DFT results

Q: What does HISS give for an O vacancy near the a-Al₂O₃/ZnO(112̄0) interface (z = 5.3 Å into a-Al₂O₃ (z = 0 at interface 1), bonding neighbors: 3 Al) (remark: one site in one model; shallow levels aren't counted; includes a wider rearrangement of the stack; a lower structure may be missing)?
A: The stable charge from the valence band maximum to the conduction band minimum of ZnO is 2 e.

Q: What does r2SCAN ΔSCF give for a N_Ge-Ga_Ge pair in Ge (at the measured lattice, charge 0, atom: Ge with 1 N at 2.08 Å and 3 Ge at 2.50 to 2.52 Å, 2.1 Å from the defect) (remark: such values missed their lab check; one k-point can split like atoms by about 0.3 eV)?
A: The initial-state component of the germanium 2p XPS chemical shift, referenced to the defect-free host is 0.56 eV.